DFT results

[PET-OMAD-S (machine-learned potential)] AlZnPSe (R3m) (remark: without LO-TO splitting): maximum zone-center phonon frequency (no LO-TO splitting) = 435 cm-1
[LDA] AlSiS3 (P-31m) (remark: without LO-TO splitting): maximum zone-center phonon frequency (no LO-TO splitting) = 604 cm-1